First-principles data

Within r²SCAN+rVV10, orthorhombic SbSI in Pnma is found to have a calculated lowest direct bandgap of 1.923 eV. In experiments on it, the smallest direct gap is 1.88 eV (paraelectric, along c, 298 K, E parallel to c, absorption edge). trigonal ordered Sn0.125Ge0.25Si0.625 in P3m1 ((0001)-plane biaxial strain: +1.6%, cell clamped out of plane) was studied in PBEsol+SOC, where its calculated band gap equals 0.00 eV.